Relaxed structures from a DFT study of the etch step (*O)3SiF + CF2(g) → (*O)2SiF-CF2-*O (CF2 inserting into the Si-O back bond) on amorphous SiO2 with 4.1 F per nm²

They can include metastable forms, forms that only their symmetry keeps from distorting, and reference structures, such as a clean host or a free molecule. Many lattices were held, and may come from another functional. Learned potentials proposed many of the starting structures, and made any amorphous part.

A slab (1 C, 8 F, 6 H, 54 O and 29 Si atoms), relaxed in r2SCAN+rVV10 with the first 34 atoms held:
98
Lattice="12.0481 0 0 -0.1842 12.0409 0 0 0 25" pbc="T T F"
H 6.495 8.504 6
H 1.397 2.37 6.221
H 5.891 4.253 6.189
H 11.44 11.547 6.235
O 0.269 11.591 6.618
O 0.771 2.226 6.933
O 8.161 3.645 7.092
H 10.633 4.226 7.212
Si 6.606 3.958 7.436
Si 6.571 8.685 7.449
Si 0.771 0.764 7.654
O 7.192 10.182 7.744
H 2.94 4.14 7.884
Si 9.444 3.98 8.027
O 5.941 2.668 8.148
O 7.549 7.546 8.092
O 5.076 8.57 8.086
O 2.237 0.405 8.21
O 6.488 5.182 8.481
O 9.145 0.083 8.704
O 11.695 0.874 8.784
O 9.067 5.368 8.81
O 3.884 10.753 8.875
O 9.703 2.679 8.951
Si 7.654 6.183 8.968
Si 7.948 10.878 9.001
Si 3.326 0.06 9.347
Si 10.2 1.178 9.301
Si 4.285 9.267 9.312
O 8.806 9.659 9.647
O 2.968 8.441 9.835
O 6.863 11.426 10.101
O 5.329 9.28 10.562
O 2.308 11.819 10.685
Si 3.012 4.296 9.329
O 3.004 5.892 9.466
O 4.471 1.164 9.659
Si 5.359 2.517 9.662
O 4.383 3.751 9.989
O 1.805 3.586 10.147
O 7.308 6.457 10.519
Si 2.848 7.023 10.577
O 6.537 2.623 10.785
O 10.345 1.098 10.903
Si 9.183 9.482 11.222
O 1.404 6.798 11.287
O 10.664 10.023 11.495
O 11.737 3.281 11.552
O 4.129 7.033 11.585
Si 1.308 3.313 11.668
O 9.009 7.965 11.737
Si 7.1 11.495 11.71
O 9.047 3.186 11.753
Si 10.458 2.37 11.91
Si 4.971 8.397 11.921
Si 7.613 2.446 11.98
Si 7.666 7.083 11.956
Si 2.003 0.288 12.136
O 7.955 0.87 12.062
O 8.147 10.351 12.1
O 1.965 1.922 12.216
O 0.315 11.82 12.349
O 6.407 7.952 12.522
O 1.713 4.578 12.634
Si 1.178 6.116 12.748
O 5.841 11.354 12.724
Si 11.412 10.61 12.8
O 3.993 9.256 12.875
O 7.99 5.924 13.027
O 11.707 6.103 13.348
O 0.235 9.358 13.335
O 2.742 11.611 13.26
O 10.718 1.838 13.403
O 7.106 2.821 13.477
O 1.924 7.182 13.736
O 10.359 11.256 13.871
Si 3.357 10.278 13.963
Si 1.134 8.48 14.361
Si 5.896 11.385 14.37
Si 10.265 0.711 14.454
Si 8.531 5.683 14.515
F 9.172 4.242 14.596
Si 7.371 1.922 14.817
F 7.132 10.527 14.831
O 6.177 0.847 14.911
O 8.74 1.054 14.857
Si 11.295 6.494 14.888
O 9.699 6.717 14.932
O 2.27 9.496 14.886
O 4.547 10.74 14.941
O 0.057 7.814 15.386
F 7.351 5.791 15.533
F 11.137 0.851 15.756
F 11.683 5.297 15.831
F 7.298 2.868 16.061
F 8.909 10.835 17.274
C 8.088 11.817 17.546
F 9.015 0.671 18.134

A slab (1 C, 8 F, 6 H, 54 O and 29 Si atoms), relaxed in r2SCAN+rVV10 with the first 34 atoms held:
98
Lattice="12.0481 0 0 -0.1842 12.0409 0 0 0 25" pbc="T T F"
H 6.495 8.504 6
H 1.397 2.37 6.221
H 5.891 4.253 6.189
H 11.44 11.547 6.235
O 0.269 11.591 6.618
O 0.771 2.226 6.933
O 8.161 3.645 7.092
H 10.633 4.226 7.212
Si 6.606 3.958 7.436
Si 6.571 8.685 7.449
Si 0.771 0.764 7.654
O 7.192 10.182 7.744
H 2.94 4.14 7.884
Si 9.444 3.98 8.027
O 5.941 2.668 8.148
O 7.549 7.546 8.092
O 5.076 8.57 8.086
O 2.237 0.405 8.21
O 6.488 5.182 8.481
O 9.145 0.083 8.704
O 11.695 0.874 8.784
O 9.067 5.368 8.81
O 3.884 10.753 8.875
O 9.703 2.679 8.951
Si 7.654 6.183 8.968
Si 7.948 10.878 9.001
Si 3.326 0.06 9.347
Si 10.2 1.178 9.301
Si 4.285 9.267 9.312
O 8.806 9.659 9.647
O 2.968 8.441 9.835
O 6.863 11.426 10.101
O 5.329 9.28 10.562
O 2.308 11.819 10.685
Si 2.982 4.283 9.34
O 2.975 5.879 9.482
O 4.475 1.159 9.66
Si 5.354 2.519 9.659
O 4.357 3.735 9.993
O 1.769 3.569 10.161
O 7.321 6.445 10.528
Si 2.854 7.023 10.587
O 6.549 2.638 10.76
O 10.292 1.053 10.902
Si 9.224 9.492 11.21
O 1.427 6.8 11.329
O 10.742 9.94 11.447
O 11.723 3.172 11.639
O 4.152 7.03 11.572
Si 1.293 3.273 11.69
O 9.003 7.986 11.734
Si 7.122 11.503 11.711
O 9.043 3.158 11.822
Si 4.966 8.409 11.919
Si 10.419 2.278 11.961
Si 7.572 2.481 12.007
Si 7.657 7.112 11.951
Si 2.022 0.27 12.145
O 8.258 10.437 12.086
O 7.861 0.903 12.158
O 1.987 1.9 12.235
O 0.334 11.784 12.334
O 6.414 8.006 12.505
O 1.693 4.543 12.643
Si 11.529 10.485 12.745
O 5.864 11.247 12.7
Si 1.194 6.089 12.774
O 3.966 9.24 12.872
O 7.954 6.015 13.099
O 0.422 9.256 13.199
O 11.711 6.115 13.346
O 2.754 11.598 13.275
O 10.594 1.659 13.428
O 6.982 2.983 13.432
O 1.984 7.088 13.796
O 10.513 11.03 13.899
Si 3.374 10.266 13.978
Si 5.925 11.369 14.337
Si 1.214 8.426 14.354
Si 10.532 0.48 14.517
Si 8.242 6.225 14.67
O 6.172 0.859 14.782
Si 6.917 2.279 14.896
Si 11.267 6.537 14.867
O 9.697 6.855 14.915
O 2.308 9.468 14.914
F 7.15 10.542 14.861
O 4.579 10.733 14.933
O 9.087 0.598 15.266
F 7.174 7.172 15.313
F 8.144 4.829 15.377
O 0.072 7.838 15.351
F 11.717 0.701 15.528
C 8.56 1.765 15.78
F 6.066 3.197 15.839
F 11.576 5.331 15.826
F 9.546 2.707 15.853
F 8.191 1.504 17.069

A slab (1 C, 8 F, 6 H, 54 O and 29 Si atoms), relaxed in r2SCAN+rVV10 with the first 34 atoms held:
98
Lattice="12.0481 0 0 -0.1842 12.0409 0 0 0 25" pbc="T T F"
H 6.495 8.504 6
H 1.397 2.37 6.221
H 5.891 4.253 6.189
H 11.44 11.547 6.235
O 0.269 11.591 6.618
O 0.771 2.226 6.933
O 8.161 3.645 7.092
H 10.633 4.226 7.212
Si 6.606 3.958 7.436
Si 6.571 8.685 7.449
Si 0.771 0.764 7.654
O 7.192 10.182 7.744
H 2.94 4.14 7.884
Si 9.444 3.98 8.027
O 5.941 2.668 8.148
O 7.549 7.546 8.092
O 5.076 8.57 8.086
O 2.237 0.405 8.21
O 6.488 5.182 8.481
O 9.145 0.083 8.704
O 11.695 0.874 8.784
O 9.067 5.368 8.81
O 3.884 10.753 8.875
O 9.703 2.679 8.951
Si 7.654 6.183 8.968
Si 7.948 10.878 9.001
Si 3.326 0.06 9.347
Si 10.2 1.178 9.301
Si 4.285 9.267 9.312
O 8.806 9.659 9.647
O 2.968 8.441 9.835
O 6.863 11.426 10.101
O 5.329 9.28 10.562
O 2.308 11.819 10.685
Si 3.017 4.296 9.327
O 2.992 5.892 9.464
O 4.467 1.169 9.662
Si 5.361 2.52 9.664
O 4.399 3.768 9.97
O 1.819 3.578 10.154
O 7.304 6.451 10.52
Si 2.842 7.023 10.574
O 6.554 2.622 10.773
O 10.349 1.098 10.903
Si 9.178 9.475 11.222
O 1.4 6.795 11.289
O 10.66 10.009 11.499
O 11.738 3.289 11.551
O 4.123 7.034 11.582
Si 1.31 3.307 11.67
O 9.003 7.958 11.736
Si 7.101 11.492 11.709
O 9.052 3.182 11.762
Si 10.466 2.368 11.913
Si 4.969 8.394 11.919
Si 7.619 2.439 11.974
Si 7.661 7.075 11.957
Si 1.998 0.281 12.136
O 7.961 0.864 12.062
O 8.142 10.342 12.101
O 1.936 1.91 12.228
O 0.314 11.799 12.343
O 6.401 7.942 12.524
O 1.718 4.574 12.64
Si 1.177 6.113 12.749
O 5.844 11.357 12.728
Si 11.411 10.595 12.802
O 3.998 9.256 12.879
O 7.994 5.918 13.028
C 4.488 3.604 13.248
F 4.947 4.826 13.329
O 11.708 6.097 13.35
O 0.233 9.342 13.339
O 2.738 11.606 13.262
O 10.734 1.828 13.401
O 7.114 2.808 13.481
O 1.928 7.173 13.74
O 10.363 11.246 13.873
Si 3.355 10.276 13.964
Si 1.136 8.471 14.366
Si 5.897 11.381 14.371
Si 10.282 0.703 14.458
F 4.161 3.29 14.472
Si 8.538 5.668 14.513
F 9.183 4.228 14.585
Si 7.393 1.911 14.823
F 7.124 10.517 14.846
O 6.2 0.835 14.935
O 8.76 1.051 14.859
Si 11.3 6.484 14.893
O 9.703 6.701 14.94
O 2.272 9.489 14.888
O 4.543 10.747 14.942
O 0.061 7.803 15.393
F 7.355 5.76 15.53
F 11.166 0.844 15.75
F 11.694 5.284 15.831
F 7.304 2.868 16.058

A slab (1 C, 8 F, 6 H, 54 O and 29 Si atoms), relaxed in r2SCAN+rVV10 with the first 34 atoms held:
98
Lattice="12.0481 0 0 -0.1842 12.0409 0 0 0 25" pbc="T T F"
H 6.495 8.504 6
H 1.397 2.37 6.221
H 5.891 4.253 6.189
H 11.44 11.547 6.235
O 0.269 11.591 6.618
O 0.771 2.226 6.933
O 8.161 3.645 7.092
H 10.633 4.226 7.212
Si 6.606 3.958 7.436
Si 6.571 8.685 7.449
Si 0.771 0.764 7.654
O 7.192 10.182 7.744
H 2.94 4.14 7.884
Si 9.444 3.98 8.027
O 5.941 2.668 8.148
O 7.549 7.546 8.092
O 5.076 8.57 8.086
O 2.237 0.405 8.21
O 6.488 5.182 8.481
O 9.145 0.083 8.704
O 11.695 0.874 8.784
O 9.067 5.368 8.81
O 3.884 10.753 8.875
O 9.703 2.679 8.951
Si 7.654 6.183 8.968
Si 7.948 10.878 9.001
Si 3.326 0.06 9.347
Si 10.2 1.178 9.301
Si 4.285 9.267 9.312
O 8.806 9.659 9.647
O 2.968 8.441 9.835
O 6.863 11.426 10.101
O 5.329 9.28 10.562
O 2.308 11.819 10.685
Si 3.014 4.296 9.329
O 3.006 5.892 9.463
O 4.471 1.164 9.659
Si 5.36 2.516 9.662
O 4.384 3.75 9.991
O 1.805 3.589 10.148
O 7.308 6.454 10.52
Si 2.847 7.022 10.573
O 6.54 2.621 10.782
O 10.352 1.1 10.903
Si 9.181 9.481 11.223
O 1.4 6.794 11.279
O 10.659 10.026 11.498
O 11.739 3.288 11.557
O 4.126 7.033 11.582
Si 1.309 3.312 11.669
O 9.009 7.963 11.735
Si 7.101 11.496 11.71
O 9.05 3.186 11.751
Si 10.461 2.371 11.913
Si 4.972 8.394 11.92
Si 7.617 2.443 11.976
Si 7.668 7.08 11.956
Si 2.003 0.287 12.136
O 7.964 0.867 12.054
O 8.14 10.344 12.101
O 1.962 1.921 12.215
O 0.314 11.819 12.349
O 6.406 7.944 12.522
O 1.722 4.58 12.634
Si 1.174 6.118 12.742
O 5.844 11.364 12.726
Si 11.408 10.613 12.803
O 3.998 9.255 12.877
O 8.001 5.922 13.026
O 11.706 6.099 13.344
O 0.229 9.358 13.339
O 2.741 11.606 13.258
O 10.722 1.837 13.404
O 7.11 2.812 13.472
F 4.928 4.985 13.597
O 1.923 7.183 13.728
O 10.356 11.26 13.873
Si 3.357 10.276 13.962
C 4.31 4.066 14.297
Si 1.132 8.479 14.359
Si 5.896 11.384 14.371
Si 10.265 0.715 14.462
Si 8.54 5.668 14.512
F 9.181 4.227 14.586
Si 7.372 1.922 14.816
F 7.124 10.518 14.84
O 6.191 0.835 14.938
O 8.743 1.063 14.859
Si 11.303 6.484 14.889
O 9.706 6.696 14.946
O 2.271 9.492 14.884
O 4.545 10.741 14.941
F 3.629 4.736 15.185
O 0.06 7.807 15.385
F 7.351 5.764 15.523
F 11.149 0.854 15.754
F 11.711 5.286 15.824
F 7.283 2.883 16.049

A slab (1 C, 8 F, 6 H, 54 O and 29 Si atoms), relaxed in r2SCAN+rVV10 with the first 34 atoms held:
98
Lattice="12.0481 0 0 -0.1842 12.0409 0 0 0 25" pbc="T T F"
H 6.495 8.504 6
H 1.397 2.37 6.221
H 5.891 4.253 6.189
H 11.44 11.547 6.236
O 0.269 11.591 6.618
O 0.771 2.226 6.933
O 8.161 3.645 7.092
H 10.633 4.226 7.212
Si 6.606 3.958 7.436
Si 6.571 8.685 7.449
Si 0.771 0.764 7.654
O 7.192 10.182 7.744
H 2.94 4.14 7.884
Si 9.444 3.98 8.027
O 5.941 2.668 8.148
O 7.549 7.546 8.092
O 5.076 8.57 8.086
O 2.237 0.405 8.21
O 6.488 5.182 8.481
O 9.145 0.083 8.704
O 11.695 0.874 8.784
O 9.067 5.368 8.81
O 3.884 10.753 8.875
O 9.703 2.679 8.951
Si 7.654 6.183 8.968
Si 7.948 10.878 9.001
Si 3.326 0.06 9.347
Si 10.2 1.178 9.301
Si 4.285 9.267 9.312
O 8.806 9.659 9.647
O 2.968 8.441 9.835
O 6.863 11.426 10.101
O 5.329 9.28 10.562
O 2.308 11.819 10.685
Si 3.012 4.296 9.329
O 3.007 5.892 9.466
O 4.471 1.164 9.66
Si 5.36 2.516 9.662
O 4.382 3.749 9.989
O 1.803 3.588 10.147
O 7.306 6.458 10.519
Si 2.848 7.023 10.577
O 6.538 2.624 10.783
O 10.345 1.098 10.903
Si 9.182 9.481 11.223
O 1.403 6.797 11.285
O 10.661 10.025 11.495
O 11.736 3.281 11.553
O 4.128 7.033 11.586
Si 1.306 3.314 11.668
O 9.009 7.964 11.737
Si 7.101 11.495 11.71
O 9.047 3.184 11.761
Si 10.459 2.367 11.915
Si 4.971 8.397 11.921
Si 7.611 2.446 11.982
Si 7.665 7.083 11.956
Si 2 0.289 12.134
O 7.955 0.87 12.056
O 8.145 10.347 12.102
O 1.964 1.923 12.215
O 0.312 11.82 12.346
O 6.406 7.952 12.522
O 1.714 4.578 12.633
Si 1.177 6.116 12.746
O 5.844 11.354 12.728
Si 11.409 10.613 12.8
O 3.994 9.258 12.875
O 7.988 5.924 13.026
O 11.706 6.102 13.345
O 0.233 9.359 13.333
O 2.739 11.613 13.259
O 10.727 1.832 13.406
O 7.092 2.817 13.474
O 1.922 7.183 13.734
O 10.358 11.256 13.873
Si 3.352 10.279 13.96
Si 1.13 8.48 14.358
Si 5.889 11.392 14.372
Si 10.257 0.711 14.46
Si 8.532 5.677 14.512
F 9.175 4.238 14.589
O 8.73 1.057 14.832
Si 7.366 1.924 14.82
O 6.166 0.852 14.918
Si 11.295 6.493 14.885
O 9.698 6.713 14.931
O 2.267 9.496 14.884
F 7.117 10.535 14.86
O 4.539 10.745 14.941
O 0.053 7.815 15.384
F 7.354 5.783 15.533
F 11.126 0.849 15.762
F 11.687 5.299 15.831
F 7.286 2.889 16.048
F 6.082 11.244 17.708
C 7.163 11.974 17.809
F 7.614 11.73 19.007

A slab (1 C, 8 F, 6 H, 54 O and 29 Si atoms), relaxed in r2SCAN+rVV10 with the first 34 atoms held:
98
Lattice="12.0481 0 0 -0.1842 12.0409 0 0 0 25" pbc="T T F"
H 6.495 8.504 6
H 1.397 2.37 6.221
H 5.891 4.253 6.189
H 11.44 11.547 6.236
O 0.269 11.591 6.618
O 0.771 2.226 6.933
O 8.161 3.645 7.092
H 10.633 4.226 7.212
Si 6.606 3.958 7.436
Si 6.571 8.685 7.449
Si 0.771 0.764 7.654
O 7.192 10.182 7.744
H 2.94 4.14 7.884
Si 9.444 3.98 8.027
O 5.941 2.668 8.148
O 7.549 7.546 8.092
O 5.076 8.57 8.086
O 2.237 0.405 8.21
O 6.488 5.182 8.481
O 9.145 0.083 8.704
O 11.695 0.874 8.784
O 9.067 5.368 8.81
O 3.884 10.753 8.875
O 9.703 2.679 8.951
Si 7.654 6.183 8.968
Si 7.948 10.878 9.001
Si 3.326 0.06 9.347
Si 10.2 1.178 9.301
Si 4.285 9.267 9.312
O 8.806 9.659 9.647
O 2.968 8.441 9.835
O 6.863 11.426 10.101
O 5.329 9.28 10.562
O 2.308 11.819 10.685
Si 3.013 4.296 9.329
O 3.008 5.892 9.465
O 4.471 1.164 9.66
Si 5.36 2.517 9.662
O 4.382 3.749 9.989
O 1.804 3.589 10.146
O 7.307 6.457 10.519
Si 2.849 7.023 10.576
O 6.539 2.626 10.782
O 10.345 1.098 10.903
Si 9.182 9.482 11.223
O 1.404 6.796 11.284
O 10.662 10.024 11.495
O 11.736 3.282 11.55
O 4.129 7.033 11.586
Si 1.306 3.313 11.667
O 9.009 7.965 11.737
Si 7.101 11.495 11.71
O 9.048 3.183 11.763
Si 10.46 2.367 11.915
Si 4.971 8.397 11.921
Si 7.611 2.447 11.982
Si 7.665 7.084 11.956
Si 2.001 0.289 12.134
O 7.953 0.871 12.056
O 8.146 10.349 12.102
O 1.964 1.922 12.214
O 0.313 11.82 12.346
O 6.406 7.952 12.522
O 1.713 4.577 12.633
Si 1.178 6.116 12.745
O 5.847 11.352 12.73
Si 11.409 10.612 12.8
O 3.995 9.258 12.876
O 7.99 5.925 13.028
O 11.706 6.102 13.345
O 0.233 9.359 13.335
O 2.74 11.612 13.26
O 10.734 1.833 13.404
O 7.09 2.819 13.473
O 1.923 7.183 13.733
O 10.358 11.256 13.872
Si 3.354 10.279 13.962
Si 1.132 8.48 14.359
Si 5.891 11.391 14.374
Si 10.259 0.712 14.457
Si 8.533 5.678 14.513
F 9.172 4.236 14.59
O 8.733 1.062 14.824
Si 7.367 1.925 14.818
O 6.169 0.852 14.92
Si 11.298 6.491 14.886
O 9.702 6.709 14.935
O 2.268 9.496 14.885
F 7.117 10.533 14.865
O 4.54 10.745 14.943
O 0.056 7.813 15.385
F 7.354 5.787 15.533
F 11.125 0.849 15.761
F 11.693 5.295 15.829
F 7.289 2.888 16.049
F 6.102 11.316 17.777
C 7.219 11.996 17.811
F 7.741 11.716 18.971

A slab (1 C, 8 F, 6 H, 54 O and 29 Si atoms), relaxed in r2SCAN+rVV10 with the first 34 atoms held:
98
Lattice="12.0481 0 0 -0.1842 12.0409 0 0 0 25" pbc="T T F"
H 6.495 8.504 6
H 1.397 2.37 6.221
H 5.891 4.253 6.189
H 11.44 11.547 6.235
O 0.269 11.591 6.618
O 0.771 2.226 6.933
O 8.161 3.645 7.092
H 10.633 4.226 7.212
Si 6.606 3.958 7.436
Si 6.571 8.685 7.449
Si 0.771 0.764 7.654
O 7.192 10.182 7.744
H 2.94 4.14 7.884
Si 9.444 3.98 8.027
O 5.941 2.668 8.148
O 7.549 7.546 8.092
O 5.076 8.57 8.086
O 2.237 0.405 8.21
O 6.488 5.182 8.481
O 9.145 0.083 8.704
O 11.695 0.874 8.784
O 9.067 5.368 8.81
O 3.884 10.753 8.875
O 9.703 2.679 8.951
Si 7.654 6.183 8.968
Si 7.948 10.878 9.001
Si 3.326 0.06 9.347
Si 10.2 1.178 9.301
Si 4.285 9.267 9.312
O 8.806 9.659 9.647
O 2.968 8.441 9.835
O 6.863 11.426 10.101
O 5.329 9.28 10.562
O 2.308 11.819 10.685
Si 2.982 4.283 9.339
O 2.975 5.879 9.485
O 4.475 1.159 9.659
Si 5.354 2.519 9.659
O 4.357 3.735 9.994
O 1.769 3.568 10.159
O 7.321 6.446 10.528
Si 2.853 7.024 10.588
O 6.551 2.638 10.758
O 10.293 1.053 10.901
Si 9.225 9.493 11.21
O 1.425 6.802 11.329
O 10.744 9.942 11.446
O 11.724 3.173 11.639
O 4.151 7.032 11.574
Si 1.293 3.273 11.688
O 9.004 7.988 11.734
Si 7.123 11.504 11.711
O 9.045 3.159 11.819
Si 4.967 8.409 11.919
Si 10.419 2.279 11.96
Si 7.573 2.483 12.005
Si 7.659 7.114 11.951
Si 2.023 0.271 12.145
O 8.259 10.439 12.086
O 7.863 0.904 12.157
O 1.988 1.901 12.234
O 0.335 11.785 12.336
O 6.415 8.006 12.505
O 1.694 4.544 12.64
Si 11.53 10.486 12.746
O 5.866 11.248 12.702
Si 1.194 6.089 12.774
O 3.97 9.242 12.874
O 7.958 6.018 13.099
O 0.423 9.256 13.201
O 11.713 6.114 13.349
O 2.756 11.599 13.274
O 10.592 1.66 13.428
O 6.985 2.986 13.43
O 1.986 7.089 13.795
O 10.514 11.031 13.899
Si 3.376 10.268 13.979
Si 5.926 11.373 14.338
Si 1.216 8.427 14.354
Si 10.535 0.481 14.517
Si 8.248 6.221 14.67
O 6.176 0.864 14.782
Si 6.923 2.283 14.894
Si 11.271 6.537 14.87
O 9.7 6.856 14.917
O 2.311 9.469 14.914
F 7.15 10.546 14.864
O 4.58 10.738 14.934
O 9.093 0.598 15.271
F 7.176 7.158 15.321
F 8.159 4.82 15.368
O 0.076 7.838 15.353
F 11.725 0.704 15.522
C 8.566 1.767 15.78
F 6.073 3.202 15.837
F 11.578 5.333 15.832
F 9.555 2.705 15.86
F 8.19 1.507 17.068

A slab (1 C, 8 F, 6 H, 54 O and 29 Si atoms), relaxed in r2SCAN+rVV10 with the first 34 atoms held:
98
Lattice="12.0481 0 0 -0.1842 12.0409 0 0 0 25" pbc="T T F"
H 6.495 8.504 6
H 1.397 2.37 6.221
H 5.891 4.253 6.189
H 11.44 11.547 6.235
O 0.269 11.591 6.618
O 0.771 2.226 6.933
O 8.161 3.645 7.092
H 10.633 4.226 7.212
Si 6.606 3.958 7.436
Si 6.571 8.685 7.449
Si 0.771 0.764 7.654
O 7.192 10.182 7.744
H 2.94 4.14 7.884
Si 9.444 3.98 8.027
O 5.941 2.668 8.148
O 7.549 7.546 8.092
O 5.076 8.57 8.086
O 2.237 0.405 8.21
O 6.488 5.182 8.481
O 9.145 0.083 8.704
O 11.695 0.874 8.784
O 9.067 5.368 8.81
O 3.884 10.753 8.875
O 9.703 2.679 8.951
Si 7.654 6.183 8.968
Si 7.948 10.878 9.001
Si 3.326 0.06 9.347
Si 10.2 1.178 9.301
Si 4.285 9.267 9.312
O 8.806 9.659 9.647
O 2.968 8.441 9.835
O 6.863 11.426 10.101
O 5.329 9.28 10.562
O 2.308 11.819 10.685
Si 3.016 4.291 9.329
O 2.989 5.886 9.467
Si 5.357 2.514 9.646
O 4.47 1.163 9.662
O 4.388 3.748 9.996
O 1.811 3.563 10.132
O 7.334 6.44 10.525
Si 2.836 7.022 10.575
O 6.606 2.608 10.675
O 10.277 1.07 10.907
Si 9.223 9.492 11.211
O 1.395 6.798 11.29
O 11.722 3.251 11.485
O 10.727 9.97 11.465
Si 1.292 3.293 11.645
O 4.119 7.024 11.577
Si 7.113 11.495 11.732
O 9.043 3.158 11.818
O 8.993 7.994 11.751
Si 10.459 2.342 11.907
Si 4.957 8.389 11.913
Si 7.57 2.487 11.958
Si 7.667 7.085 11.96
Si 2.014 0.281 12.139
O 8.281 10.461 12.085
O 7.789 0.914 12.222
O 1.949 1.912 12.214
O 0.333 11.787 12.328
O 6.392 7.936 12.491
O 1.683 4.556 12.613
Si 1.168 6.097 12.743
Si 11.466 10.551 12.778
O 5.939 11.141 12.797
O 3.974 9.241 12.872
O 8.003 5.95 13.054
O 6.885 3.149 13.277
O 11.693 6.094 13.336
O 0.284 9.294 13.297
O 2.745 11.604 13.268
O 10.811 1.805 13.37
O 1.936 7.13 13.748
O 10.453 11.207 13.886
Si 3.345 10.267 13.969
F 5.355 1.775 14.114
C 6.486 2.53 14.422
Si 1.152 8.435 14.364
Si 6.04 10.83 14.408
Si 10.564 0.681 14.486
Si 8.409 5.812 14.6
F 6.831 9.488 14.631
F 8.785 4.309 14.905
Si 11.287 6.47 14.881
O 2.264 9.473 14.891
O 9.7 6.711 14.955
O 4.538 10.698 14.954
O 9.176 1.108 15.162
F 6.045 3.508 15.252
O 6.776 11.919 15.3
O 0.06 7.784 15.381
Si 7.621 1.321 15.466
F 7.224 6.239 15.523
F 11.699 0.801 15.566
F 11.669 5.255 15.804
F 7.474 1.833 16.942

A slab (1 C, 8 F, 6 H, 54 O and 29 Si atoms), relaxed in r2SCAN+rVV10 with the first 34 atoms held:
98
Lattice="12.0481 0 0 -0.1842 12.0409 0 0 0 25" pbc="T T F"
H 6.495 8.504 6
H 1.397 2.37 6.221
H 5.891 4.253 6.189
H 11.44 11.547 6.236
O 0.269 11.59 6.618
O 0.771 2.226 6.933
O 8.161 3.645 7.092
H 10.634 4.226 7.212
Si 6.606 3.958 7.436
Si 6.571 8.685 7.449
Si 0.771 0.764 7.654
O 7.192 10.182 7.744
H 2.94 4.14 7.884
Si 9.444 3.98 8.027
O 5.941 2.668 8.148
O 7.549 7.546 8.092
O 5.076 8.57 8.086
O 2.237 0.405 8.21
O 6.488 5.182 8.481
O 9.145 0.083 8.704
O 11.695 0.874 8.784
O 9.067 5.368 8.81
O 3.884 10.753 8.875
O 9.703 2.679 8.951
Si 7.654 6.183 8.968
Si 7.948 10.878 9
Si 3.326 0.06 9.346
Si 10.2 1.178 9.301
Si 4.285 9.267 9.312
O 8.806 9.659 9.647
O 2.968 8.441 9.835
O 6.863 11.426 10.101
O 5.329 9.28 10.562
O 2.308 11.819 10.685
Si 2.985 4.282 9.338
O 2.976 5.878 9.482
O 4.475 1.159 9.66
Si 5.355 2.518 9.658
O 4.36 3.736 9.995
O 1.773 3.563 10.156
O 7.327 6.44 10.531
Si 2.852 7.023 10.586
O 6.556 2.637 10.751
O 10.293 1.056 10.902
Si 9.223 9.494 11.211
O 1.424 6.799 11.326
O 10.739 9.946 11.456
O 11.725 3.18 11.627
O 4.15 7.03 11.573
Si 1.295 3.272 11.685
O 9.005 7.989 11.735
Si 7.122 11.506 11.711
O 9.046 3.159 11.826
Si 4.966 8.407 11.918
Si 10.424 2.283 11.958
Si 7.572 2.485 12.003
Si 7.66 7.113 11.954
Si 2.023 0.267 12.147
O 8.255 10.438 12.087
O 7.861 0.906 12.16
O 1.984 1.898 12.234
O 0.338 11.777 12.343
O 6.413 8.003 12.502
O 1.701 4.542 12.636
O 5.864 11.251 12.701
Si 1.198 6.086 12.771
Si 11.521 10.488 12.759
O 3.97 9.239 12.873
O 7.962 6.029 13.115
O 0.401 9.252 13.223
O 2.759 11.598 13.275
O 10.619 1.666 13.422
O 6.966 2.996 13.418
O 11.719 6.103 13.353
O 1.99 7.091 13.788
O 10.505 11.046 13.908
Si 3.377 10.265 13.98
Si 5.924 11.378 14.338
Si 1.215 8.42 14.36
Si 10.528 0.499 14.521
Si 8.238 6.265 14.685
O 6.164 0.871 14.778
Si 6.895 2.298 14.883
Si 11.288 6.512 14.881
O 9.719 6.823 14.942
O 2.31 9.466 14.912
F 7.155 10.564 14.869
O 4.582 10.734 14.934
O 9.077 0.646 15.254
F 7.222 7.293 15.288
F 8.043 4.899 15.429
O 0.09 7.814 15.367
F 11.7 0.714 15.548
C 8.557 1.826 15.748
F 9.535 2.781 15.757
F 6.029 3.205 15.822
F 11.607 5.302 15.832
F 8.236 1.607 17.057
